Calculated properties

At the SCAN level, NbTaTiC3 in P3m1 shows a calculated band gap E_g of 0.00 eV. At the DFT-r2SCAN level, a sheet of AlGa5Se6 shows a calculated band gap E_g of 2.39 eV.